DFT results

ZnSiP2 (P4/mmm) / MACE-MPA-0 (machine-learned potential) / volume 15 Å³ per atom
Sr2ZrVO6 (P4/mmm, No. 123) / LAK / total DOS at the Fermi energy 0.173 states/eV per atom / near-EF spin polarization 100 % / highest spin magnetic moment among all atomic sites 1.002 Bohr magnetons
PbF2 (P212121, No. 19), under +6.75% shear between [100] and [010] / DFT (PBE) / calculated VBM–CBM gap 4.1 eV [measured: unstrained PbF2 (CaF2 type, Fm-3m): band gap = 5.0 eV (approximate)]
Cd3ZnTe4 (P-43m) / CHGNet 0.3.0 (machine-learned potential) / GH 2.96 GPa / Young's modulus E in the Hill approximation 8.62 GPa / C11 37.50 GPa / C12 32.19 GPa / C44 3.18 GPa / Poisson's ratio (Voigt–Reuss–Hill average) 0.458
W (P63/mmc) / DFT (PBEsol) (remark: doubtful: the cell is unstable against strain in DFT) / C11 139.9 GPa / C12 664.6 GPa / C13 158.8 GPa / C33 467.0 GPa / C44 -40.96 GPa
Mg2YCAs (P4mm, No. 99) / DFT (PBEsol) (remark: doubtful: it relaxed to a cell whose proportions differ from the given one's by over 8%) / lowest optical phonon frequency at Γ (imaginary shown as negative) 58.86 cm^-1
ordered Sr0.5Ca0.5HfO3 (I-42m, No. 121) / SevenNet-l3i5 (machine-learned potential) / lowest optical phonon frequency at Γ (imaginary shown as negative) -129.5 cm^-1
GeSe, 2D slab, +1.6% in-plane biaxial strain / HSE06@PBE / electron affinity (EA) 3.3 eV